the aqueous cleavage of the Ge-O bond of GeH(GeH3)2-OH (a cluster model of germanium) by H2O2 (keeping its O-O bond), 3 further explicit waters, etchant at 1 mol/L, associative path
functional: ωB97M-V/C-PCM//B3LYP-D4
remark: this method missed its lab check
activation free energy at 25 °C (largest rise from the reactants or any earlier minimum): 106.7 kJ mol⁻¹
log10 k (Eyring, per bond, k in s⁻¹, 25 °C, 1 M etchant): -5.9

the aqueous cleavage of the Si-H bond of Si(SiH3)(OH)2-H (a cluster model of silicon) by water, 3 further explicit waters, in pure water, associative path
functional: ωB97M-V/C-PCM//B3LYP-D4
remark: this method missed its lab check
activation free energy at 25 °C (largest rise from the reactants or any earlier minimum): 100.5 kJ mol⁻¹
per-bond log10 TST rate (rate in s⁻¹) in water alone at T = 25 °C: -4.8